First-principles data

DD-r²SCANH+SOC run on InAlTe3 [Cmc21] finished: calculated electronic band gap = 1.17 eV
DFT (PBEsol) run on MgLa2SiO6 [R-3] (remark: without LO-TO splitting) finished: top zone-centre optical mode = 759 cm^-1